{"formula": "Ge2SiN4", "sg": "#227", "case": "(001) plane strained biaxially by -2.25%", "xc": "GGA-PBEsol", "E_strained − E_unstrained [meV/atom]": 15.54, "average in-plane stress (σxx + σyy)/2 (tensile > 0) [GPa]": -12.02}
{"formula": "Sc2Ag", "sg": "#139", "xc": "MACE-MPA-0 (machine-learned potential)", "bulk modulus [GPa]": 54}
{"formula": "BaTiPb2O6", "sg": "#216", "xc": "EV93", "remark": "doubtful", "orientationally averaged effective hole mass (harmonic average) [m_0]": 1.791}
{"formula": "HfW3Se5Te3", "sg": "#156", "xc": "HSE", "calculated band gap [eV]": 0.0}
{"formula": "potassium hexabromoplatinate(IV)", "sg": "#128", "xc": "GGA-PBEsol", "remark": "doubtful", "conduction-band effective mass [m_0]": 0.66}
{"formula": "rutile tin dioxide", "case": "(100) plane strained biaxially by -1.5%", "xc": "WC", "E_strained − E_unstrained [meV/atom]": 3.550, "average in-plane stress (σxx + σyy)/2 (tensile > 0) [GPa]": -2.985}
{"formula": "Cs3RbNa2BiAs", "sg": "P3m1", "xc": "HSE", "calculated band gap [eV]": 0.5}
{"formula": "strontium peroxide", "sg": "#205", "xc": "GGA-PBEsol", "orientationally averaged effective hole mass (harmonic average) [m_0]": 1.548}
{"formula": "SrCuMnGe2", "sg": "#5", "xc": "HSE", "remark": "not the ground state", "magnetic moment [μ_B/atom]": 0.8}
{"formula": "Ca4AsSe2Cl", "sg": "#139", "xc": "r²SCAN", "remark": "doubtful", "orientationally averaged effective hole mass (harmonic average) [m_0]": 0.613}
{"formula": "A-lanthanum oxide", "case": "(11-20) plane strained biaxially by +2%", "xc": "GW (G0W0 from PBE)", "calculated band gap [eV]": 5.6, "experimental value": "unstrained La2O3 (P-3m1): band gap = 6.0 eV"}
{"formula": "LaCuO3", "sg": "#167", "case": "ε_[0001] = -3%, uniaxial", "xc": "PBEsol+DMFT", "calculated band gap [eV]": 0.0}